Computed values

According to DFT-PBEsol, iron cobalt boride (FeCoB2) (space group Pmn2_1, No. 31) has a N(E) within ~0.2 eV of E_F of 0.631 states/eV per atom, a spin polarization near E_F of -68.69 % and a maximum atom-resolved spin moment of 1.109 μB. According to DFT (LDA), IrMoSe2Te2 (space group P2/m, No. 10) has a N(E) within ~0.2 eV of E_F of 0.561 states/eV per atom, a spin polarization near E_F of 18.65 % and a maximum atom-resolved spin moment of 0.418 μB. According to DFT (LDA), manganese cobalt copper antimonide (Mn2CoCuSb2) (space group R3m, No. 160) has a N(E) within ~0.2 eV of E_F of 0.290 states/eV per atom, a spin polarization near E_F of 96.43 % and a maximum atom-resolved spin moment of 3.574 μB. At the rev-vdW-DF2 level, tin platinum selenide (SnPt2Se6) (space group P-3m1, No. 164) (uniaxially strained by +2% along [0001]) shows a N(E) within ~0.2 eV of E_F of 0.156 states/eV per atom. According to DFT-PBE, a 2D slab of chromium telluride (CrTe2) (uniaxial strain of +4% in the sheet plane, transverse to the shortest primitive vector, no Poisson relaxation) has a N(E) within ~0.2 eV of E_F of 0.583 states/eV per atom, a spin polarization near E_F of 65.08 % and a maximum atom-resolved spin moment of 2.932 μB. At the DFT-PBEsol level, rubidium carbide (RbC8) (space group P6/mmm, No. 191) (-3% biaxial strain parallel to (0001)) (remark: doubtful: it relaxed to a cell whose proportions differ from the given one's by over 8%) shows a N(E) within ~0.2 eV of E_F of 0.226 states/eV per atom, an E_strained − E_unstrained of 53.93 meV atom⁻¹ and an average of the two in-plane principal stresses (tension taken as positive) of -22.89 GPa. At the optB88-vdW level, 1T-NbTe2 (space group P-3m1, No. 164) ([1-100]–[0001] shear strain: +3.38%) shows a N(E) within ~0.2 eV of E_F of 0.706 states/eV per atom, a mean magnitude of the group velocity on the Fermi surface of 4.085 10⁵ m/s, an E_strained − E_unstrained of 1.307 meV atom⁻¹ and a shear stress σ_s of 0.422 GPa. At the DFT-r2SCAN level, Cd3B2Pb3C2 (space group P-6m2) (on the lattice of Cd3B2Ge3C2) shows a N(E) within ~0.2 eV of E_F of 0.268 states/eV per atom. At the DFT (LDA) level, Sc3CoB2C2 (space group Imm2) (-1% biaxial strain in the (010) plane) shows a N(E) within ~0.2 eV of E_F of 0.651 states/eV per atom. According to PBE+D3(BJ), orthorhombic As (uniaxial [001] strain of +3%, laterally clamped) has a N(E) within ~0.2 eV of E_F of 0.050 states/eV per atom, an E_strained − E_unstrained of 2.351 meV atom⁻¹ and an applied uniaxial stress (σ > 0 for tension) of 1.168 GPa. At the MS2 level, NiIrGeSi (space group Pmc2_1, No. 26) (uniaxially strained by +2.4% along [001]) shows a N(E) within ~0.2 eV of E_F of 0.356 states/eV per atom. According to DFT-r2SCAN, AlGaNAs (space group R3m, No. 160) (uniaxially strained by +0.5% along [0001]) has a N(E) within ~0.2 eV of E_F of 0.129 states/eV per atom. At the revTPSS level, IrPtAl2 (space group P4/mmm) (+3% biaxial strain in the (001) plane) shows a N(E) within ~0.2 eV of E_F of 0.293 states/eV per atom. At the SCAN level, PdNi intermetallic (space group P-6m2, No. 187) (+1.5% biaxial (10-10) strain at constant perpendicular cell length) shows a N(E) within ~0.2 eV of E_F of 2.016 states/eV per atom, a mean magnitude of the group velocity on the Fermi surface of 2.004 10⁵ m/s, a spin polarization near E_F of -86.41 % and a maximum atom-resolved spin moment of 0.963 μB. According to DFT-PBEsol, AgGaSn intermetallic (space group I4mm, No. 107) (+2% biaxial strain parallel to (001)) has a N(E) within ~0.2 eV of E_F of 0.408 states/eV per atom and an average of the two in-plane principal stresses (tension taken as positive) of 0.442 GPa. At the DFT (LDA) level, gray antimony (Sb) (-0.75% biaxial strain parallel to (10-10)) (remark: doubtful: the k-mesh, or the interpolation on it, may be too coarse) shows a N(E) within ~0.2 eV of E_F of 0.073 states/eV per atom.